LaRhSi [P213]
functional: HSE06
remark: doubtful: it includes the strain energy of another functional's geometry
formation energy: -1.14 eV/atom

Cs2TeCl4I2 [I4/m], neutral tellurium-on-iodine antisite defect, 36-atom supercell, elemental reference states
functional: r2SCAN
energy of formation: 2.03 eV

BaAuSbTe3(010) [P21/m], t_film = 6.7 Å
functional: HSE06
surface energy σ: 0.31 J m-2

ordered PtS0.75SeTe0.25 [Cm], neutral selenium vacancy defect (site 1 of 4), 24-atom supercell, elemental reference states
functional: rVV10
remark: doubtful: it relaxed to a cell whose proportions differ from the given one's by over 8%
energy of formation: 1.34 eV

Zr2FeIn [P4/mmm], (110) surface, 4.4 Å film
functional: r2SCAN
spin polarisation near the Fermi level: 12.15 %

ZrSn2S4Se2 [C2/m], sheet, 1-layer slab
functional: rVV10
formation energy: -0.70 eV/atom

CaTiO3 (calcium titanate) [Imma], arsenic replacing oxygen (4-fold site), substitution level 1/24
functional: r²SCAN+D3(BJ)-ATM
total spin magnetic moment of the cell: 1 Bohr magnetons
max. atomic spin moment ms: 0.378 Bohr magnetons

Au8Ag3Al2 [Cmmm]
functional: HSE06
electronic DOS in a window of about ±0.4 eV centered on the Fermi energy: 0.260 states/eV per atom